Computed values

According to PBEsol+DMFT, Fe3Ge (Fm-3m) (+1.5% uniaxial strain along [111], other dimensions held) has a largest lasting magnetic moment of any d shell in the paramagnetic regime of 2.360 μ_B and a maximum short-time (τ = 0) d-shell moment of 2.615 μ_B.